Task: estimate the ωB97M-V without VV10//ωB97X-D3(BJ) result for gaseous SnMe4 (name: tetramethyltin) (remark: not checked against measurements).
Answer: orientationally averaged static electronic polarizability 13.8 Å^3

Q: What does ωB97M-V without VV10//ωB97X-D3(BJ) give for gaseous Ir(hfac)(cod) (name: (1,5-cyclooctadiene)(hexafluoroacetylacetonato)iridium) (remark: not checked against measurements)?
A: The orientationally averaged static electronic polarizability is 29.5 Å^3.

Q: What does ωB97M-V without VV10//ωB97X-D3(BJ) give for gaseous TaO(OMe)2 (name: dimethoxooxotantalum) (remark: not checked against measurements)?
A: The orientationally averaged static electronic polarizability is 12.2 Å^3.

Q: What does ωB97M-V without VV10//ωB97X-D3(BJ) give for gaseous TaO2I (name: iododioxotantalum) (remark: not checked against measurements)?
A: The orientationally averaged static electronic polarizability is 11.4 Å^3.

Q: What does ωB97M-V without VV10//ωB97X-D3(BJ) give for gaseous Ga(NCO)3 (name: tris(isocyanato)gallium) (remark: not checked against measurements)?
A: The orientationally averaged static electronic polarizability is 12.9 Å^3.

Q: What does ωB97M-V without VV10//ωB97X-D3(BJ) give for gaseous Me-amd (name: the neutral radical of the N,N'-dimethylacetamidinato ligand) (remark: not checked against measurements)?
A: The orientationally averaged static electronic polarizability is 10.7 Å^3.

Q: What does ωB97M-V without VV10//ωB97X-D3(BJ) give for gaseous TiCl3 (name: titanium trichloride) (remark: not checked against measurements)?
A: The orientationally averaged static electronic polarizability is 11.4 Å^3.

Q: What does ωB97M-V without VV10//ωB97X-D3(BJ) give for gaseous GeMe3(OiPr) (name: isopropoxytrimethylgermane) (remark: not checked against measurements)?
A: The orientationally averaged static electronic polarizability is 16.4 Å^3.

Task: estimate the ωB97M-V without VV10//ωB97X-D3(BJ) result for gaseous Ir(allyl) (name: (allyl)iridium) (remark: not checked against measurements).
Answer: orientationally averaged static electronic polarizability 11.1 Å^3

Q: What does ωB97M-V without VV10//ωB97X-D3(BJ) give for gaseous Ru(CO)(PF3) (name: carbonyl(trifluorophosphine)ruthenium) (remark: not checked against measurements; a ground state's spin is unsure)?
A: The orientationally averaged static electronic polarizability is 11.4 Å^3.

Task: estimate the ωB97M-V without VV10//ωB97X-D3(BJ) result for gaseous SiCl2(C2H4) (name: dichloro(ethylene)silicon) (remark: not checked against measurements).
Answer: orientationally averaged static electronic polarizability 11.2 Å^3

Q: What does ωB97M-V without VV10//ωB97X-D3(BJ) give for gaseous MgI(OH) (name: hydroxoiodomagnesium) (remark: not checked against measurements)?
A: The orientationally averaged static electronic polarizability is 9.15 Å^3.